Simulation summary

ScMnPb (P63/mmc)
functional: rev-vdW-DF2
net magnetization: 0.92 μ_B/atom

Cs2CoCl5F (I4mm)
functional: WC
net magnetization: 0.11 μ_B/atom

CoNi2Pd (R-3m)
functional: DFT-r2SCAN
net magnetization: 0.92 μ_B/atom

Ti6Zn4AlCd (C2/m)
functional: optPBE-vdW
remark: doubtful
net magnetization: 0.16 μ_B/atom

Fe4PdPt3 (I4/mmm)
functional: DFT-PBEsol
net magnetization: 1.62 μ_B/atom

SbRuF6 (R-3)
functional: DFT-HSE06
remark: doubtful: it relaxed to a cell whose proportions differ from the given one's by over 8%
net magnetization: 0.12 μ_B/atom

Sc3Co2Pd (P4/mmm)
functional: DFT-PBEsol
net magnetization: 0.07 μ_B/atom

MoAu8 (I4/mmm)
functional: vdW-DF-cx
net magnetization: 0.31 μ_B/atom

NiGa2Se4 (I-42m)
functional: DFT (LDA)
net magnetization: 0.00 μ_B/atom

ZrCo2As2 (I4/mmm), at the lattice parameters of ZrCo2P2
functional: BLYP
net magnetization: 0.22 μ_B/atom

ZrScRu2Co4C2 (I4/mmm)
functional: DFT (LDA)
net magnetization: 0.09 μ_B/atom

Cu2MnSiSe4 (I-42m), biaxially strained by +1.6% in the (001) plane, cell otherwise fixed
functional: DFT-r2SCAN
net magnetization: 0.62 μ_B/atom

TiAs (P-6m2), ε_biax = -2% in the (0001) plane
functional: HSE12s
net magnetization: 0.46 μ_B/atom

Cr2InGaO8 (Imm2)
functional: DFT-HSE06
net magnetization: 0.17 μ_B/atom

CoNi2Ga (P4/mmm), uniaxially strained by -2% along [001]
functional: DFT-HSE06
net magnetization: 0.73 μ_B/atom

gamma′-Ni3Al, ε_biax = -0.8% in the (001) plane
functional: optB86b-vdW+SOC
net magnetization: 0.16 μ_B/atom
lab value: unstrained Ni3Al (Pm-3m): saturation moment per atom = 0.0563 μB (magnetization measurement)

FeB2O4 (C2/c)
functional: SCAN
remark: not the ground state
net magnetization: 0.57 μ_B/atom

CrIr5 (Cmmm)
functional: r²SCAN+rVV10
net magnetization: 0.19 μ_B/atom

Mo2Ru3Ni (P-6m2)
functional: DFT-HSE06
net magnetization: 0.15 μ_B/atom

La2Mn2O3Te2 (Immm)
functional: WC
net magnetization: 0.00 μ_B/atom

HfCo2Cu (P4/mmm), at the lattice parameters of HfRh2Cu
functional: TPSS
net magnetization: 0.22 μ_B/atom

VPtS3Te (P3m1)
functional: DFT (LDA)
net magnetization: 0.18 μ_B/atom

BaMn2Sb2 (I4/mmm)
functional: vdW-DF-C09
remark: not the ground state
net magnetization: 1.43 μ_B/atom

CoSnSi (F-43m), on the lattice of CoAlSi
functional: LDA (VWN)
net magnetization: 0.00 μ_B/atom

Fe2CoPt6Ni3 (C2/m)
functional: rev-vdW-DF2
net magnetization: 1.05 μ_B/atom

PrCo2B2 (I4/mmm)
functional: DFT-PBEsol
net magnetization: 0.36 μ_B/atom
lab value: saturation moment per atom = 0.334 μB

Ru2Co (P63/mmc)
functional: DFT-r2SCAN
net magnetization: 0.72 μ_B/atom

PdNi2Ga (P4/mmm)
functional: DFT-r2SCAN
net magnetization: 0.23 μ_B/atom

YFeB2O6 (R-3)
functional: DSH
remark: not the ground state
net magnetization: 0.50 μ_B/atom

corundum V2O3, biaxially strained by +2% in the (11-20) plane, cell otherwise fixed
functional: DFT-PBEsol
net magnetization: 0.44 μ_B/atom

Ba2Au2CoO2Se2 (I4/mmm), at the lattice parameters of Ba2Ag2CoO2Se2
functional: mBEEF
net magnetization: 0.29 μ_B/atom

NiGa2S4 (I-4)
functional: DFT-PBEsol
net magnetization: 0.28 μ_B/atom